formula  system  method  remark  E_VBM − E_VBM(wurtzite film), aligned at the anions [eV]  lowest unoccupied level with respect to that of the wurtzite film, using the anions for alignment [eV]
layered hexagonal (held flat) AlN with Ca on 16.7% of the cation sites and Si on 16.7% of the cation sites  clamped to the wurtzite phase's (0001) plane at +3% biaxial strain, one quasi-random Al32Ca8Si8N48 cell  HSE06 on r²SCAN+rVV10 geometries  not checked against measurements  0.40  0.59